- NaLi₂Rh₃S₆ (R3̄): mTASK harmonic average of the effective mass of holes over crystal directions 1.216 m0
- BaZnCd₆ (P4/mmm), under biaxial strain of -1% in the (110) plane: r²SCAN+SOC density of states N(E) averaged over approximately EF ± 0.2 eV 0.458 states/eV per atom
- GeS₃ (P2₁/m): hybrid DFT (HSE06) (remark: doubtful) computed smallest valence-to-conduction band gap at the same k-point 0.571 eV
- TlGaF6 (R-3), on the lattice of InGaF6: DFT (PBEsol) electron effective mass 0.55 m0
- TiC (P6₃/mmc), under 8 GPa: DFT (r2SCAN) ΔV/V0 -3.112 %
- CaMn₂O₅ (Pmmn): DFT (PBEsol) (remark: not the ground state) density of states N(E) averaged over approximately EF ± 0.4 eV 0.219 states/eV per atom, degree of spin polarisation around EF 72.64 %, max. atomic spin moment ms 2.600 μB
- BaCdSeTe (R3m): PET-MAD-S 1.6 (machine-learned potential) formation energy per atom -1.34 eV per atom
- Co₂BiAsS₂ (P2₁): DFT (PBEsol) Debye temperature derived from elastic moduli 432.0 K
- MoRuIrO6 (P3m1), -1.2% biaxial strain in the (0001) plane: DFT (PBEsol) strain along the (0001) plane normal 1.183 %
- PbBPO₅ (P3₁21): LAK computed Eg 5.16 eV
- C₈H₄N₂ (P2₁/c), under 4.5 GPa: r²SCAN+D3(BJ) harmonic average of the effective mass of holes over crystal directions 1.075 m0
- Zr2Sn (I4/mcm): DFT (r2SCAN) density of states N(E) averaged over approximately EF ± 0.2 eV 0.448 states/eV per atom